Computed values

formula	case	functional	remark	result
MgO	magnesium–oxygen divacancy (VMg–VO), q = -2	r2SCAN	leaves out electrons in basins with no nucleus	average partial charge from Bader analysis of 3 magnesium atoms 4.4 Å away from the defect center 1.66 e
Y–O bond cleavage in YF₂(H₂O)-OY(OH)₂(H₂O) (a cluster model of Y₂O₃) by HF together with H₃O⁺ in aqueous solution	3 additional explicit water molecules, 1 M preassociated etchant, incoming ligand binds to the metal first	B3LYP-D4/C-PCM	this method missed its lab check; the metal has fewer neighbors than in many solids, so may react far more easily than its film; the metal may hold too few waters; ωB97M-V's barriers on metals are below measured ones; forms with a further bridge, which can be much lower, were left out	free-energy increase ΔG at 25 °C between the two states identified by ωB97M-V as setting the barrier 36.0 kJ mol⁻¹
the reaction Mo(Cp)* → Mo* + (Cp)* on Si-terminated tetragonal MoSi2(112)	-	harmonic transition-state theory on RPBE//rev-vdW-DF2	the surface itself rearranges; a much lower path may exist	log10 of the reverse rate coefficient in s⁻¹ per surface site at 300 °C, for unit coverages of the reacting species 8.4
reaction ScCp2Cl(g) + 11/2 [AlH(CH3)2]2(g) → Al3Sc(s) + 2 AlCp(g) + 5 Al(CH3)3(g) + AlCl(g) + 2 H2(g) + 7 CH4(g)	-	rev-vdW-DF2	this method missed its lab check, putting depositions too far uphill	electronic energy of reaction 3.12 eV; ΔG_rxn (200 °C, each gas at 1 bar) -3.20 eV; ΔG_rxn (300 °C, each gas at 1 bar) -4.52 eV; ΔG_rxn (400 °C, each gas at 1 bar) -5.81 eV
an isolated pair of neutral P and Zr atoms	lowest electronic state found, relative to the separate atoms	scalar-relativistic CCSD(T)	not checked against measurements	interatomic potential energy U(r) at r = 0.6 Å 658.8 eV; interatomic potential energy U(r) at r = 0.7 Å 407.3 eV; interatomic potential energy U(r) at r = 0.8 Å 266.5 eV; interatomic potential energy U(r) at r = 0.9 Å 175.5 eV; interatomic potential energy U(r) at r = 1 Å 114.4 eV; interatomic potential energy U(r) at r = 1.1 Å 73.28 eV
zinc-blende Si₀.₅Ge₀.₅	Ge vacancy defect (VGe), an ordered alloy, charge -2, spin 1, about D2d symmetry, nucleus: Ge with 4 Si at 2.41 to 2.51 Å, 2.51 Å from the atom with the most spin, mean of 4 alike	PBEsol on HSE06 geometries	a lower, rearranged state exists; the state is in doubt	net unpaired spin inside the atomic Voronoi polyhedron 0.056 electrons
amorphous phase of ZrO₂	reaction Zr-O + NH3 → Zr-NH2 + H-O of one molecule with one Zr-O bond, reaction at the bond whose TS lies lowest of those examined	r2SCAN on r2SCAN+rVV10 geometries	barely checked against measurements; a learned potential made the glass; probably about 0.2 eV too low, to judge by coupled cluster on molecules; the search is unsure in glasses with a metal; the molecule may have easier ways to react; the attacked bond doesn't fully break; includes the molecule's move from another atom, where it may react more easily	ΔE‡ relative to the molecule's lowest minimum beside the bond 0.58 eV
amorphous Si₄₀O₄₀N₁₈C₁₀H₁₄ cell representing SiOCN with 11 at.% H	reaction Si-N + NH3 → Si-NH2 + H-N of one molecule with one Si-N bond, one representative 1.77 Å bond forming Si–N–Si angles of 107° and 122°, with 1 O, 2 N and 1 C ligands on the attacked Si and 3 Si on the leaving N	r2SCAN on r2SCAN+rVV10 geometries	barely checked against measurements; the glass is a bond-switching model; probably about 0.2 eV too low, to judge by coupled cluster on molecules; leaves out any barrier to the bond's final parting	energy of the activated complex relative to the free gas and the bare glass 3.83 eV